* PtAl2 [Fm-3m], fluorite-type structure, in biaxial tension in (100), equal strains in the plane, free along its normal: DFT-PBEsol average in-plane true stress at 0.8% biaxial strain 1.25 GPa, average in-plane true stress at 2% biaxial strain 3.16 GPa, average in-plane true stress at 4% biaxial strain 6.57 GPa, average in-plane true stress at 6% biaxial strain 9.99 GPa, average in-plane true stress at 8% biaxial strain 13.0 GPa, average in-plane true stress at 10% biaxial strain 15.7 GPa
* LiNbO$_3$ (lithium niobate) [#161], LiNbO$_3$-type phase, biaxial tension in (11$\bar{2}$0), ε$_{xx}$ = ε$_{yy}$, σ$_{zz}$ = 0, z normal to the plane: DFT-PBEsol (remark: past the first instability in r2SCAN) average in-plane true stress at 8% biaxial strain 11.7 GPa, average in-plane true stress at 10% biaxial strain 12.4 GPa, average in-plane true stress at 12% biaxial strain 13.0 GPa, average in-plane true stress at 14% biaxial strain 13.2 GPa, average in-plane true stress at 15% biaxial strain 13.0 GPa, average in-plane true stress at 16% biaxial strain 11.7 GPa